Computed values

Calculations on a N interstitial neighboring a vacancy on the Al sublattice in AlCu (space group C2/m) (Al(4i) vacancy, first neighbor Cu at 2.50 Å, β = 125°) with r2SCAN (remark: only metastable, as the same atoms are lower as a pair) yield a point-defect relaxation volume from a 240-site supercell calculation of 1.7 Å^3, a minimum interatomic distance between the defect atom and Al of 1.89 Å, a separation between the N defect and the vacancy center of 1.87 Å and a Bader charge on the N point-defect atom of -2.16 e. Calculations on the gas-phase dissociative ionization e⁻ + SbCl3(NHMe2) → SbCl2(NHMe2) + Cl⁺ + 2 e⁻ with ωB97M-V//ωB97X-D3(BJ) (remark: not checked against measurements) yield a thermochemical threshold Eth(0 K) of 16.50 eV.